crystal	system	method	remark	result
Li on Ta's site in amorphous Ru37Ta37N26	mean over sites	RPBE on r²SCAN geometries	not checked against measurements; a learned potential made the glass; other atoms move most in some hops; some hops end in hardly any well; only 2 sites gave a value; sites were chosen for an easy hop of the host's atom	ΔE‡ for the hop into a neighboring Ta vacancy 0.21 eV; relative activation energy for vacancy hopping vs Ta (barrier difference less binding) -1.11 eV
Pt_Ta in a-Ta50C25N25	average over sites	r2SCAN	not checked against measurements; a learned potential made the glass; some hops end in hardly any well; sites were chosen for an easy hop of the host's atom	ΔE‡ for the hop into a neighboring Ta vacancy 0.58 eV